rev-vdW-DF2 predicts that the reaction Hf(CH3O)(MeCp)2(CH3)(NH)* → Hf(CH3O)(MeCp)2(NH)* + CH3* on Hf/N-terminated HfN(100) has a dTS(Hf-C), breaking bond of 2.74 angstrom, an absolute value of the transition-state imaginary frequency, frozen slab of 56 cm⁻¹, a transition-state net Bader charge of the adsorbate of -1.45 e and a ZPE difference between transition state and initial state of 0.00 eV.